Within PBE, NaNdS2 (R-3m) (-1% biaxial strain in the (0001) plane) is found to have a cell length a of 4.089 Å, a c-axis length of 20.05 Å, a mass density of 3.970 g/cc, a mean nearest-neighbour (NN) spacing of 2.856 Å, a shortest Nd–neighbor distance in the first coordination shell of 2.818 Å and a largest Nd–ligand distance in the first coordination shell of 2.818 Å. Measurements on unstrained NaNdS2 (α-NaFeO2 type, R-3m) find a = 4.1, c = 19.9 Å (X-ray diffraction).
SrMn2Si2 (P4mm) was studied in PET-OMat-S (machine-learned potential) (remark: without LO-TO splitting), where its ω_max(Γ) equals 379 cm^-1.